DFT results

[MACE-MPA-0 (machine-learned potential)] trigonal B2GaN2P (P3m1), under 8 GPa: cell volume per atom = 9 A^3/atom
[DFT (LDA)] rhombohedral Al2BiLaO6 (R32), biaxially strained by -1% in the (0001) plane: calculated lowest direct band-gap energy E_dir = 2.853 eV
[RPBE+U] cubic Ca3Se4V (Pm-3m): cell volume per atom = 26 A^3/atom
[revPBE+D3(BJ)] orthorhombic AsGa3PSb (Imm2): cell volume per atom = 24 A^3/atom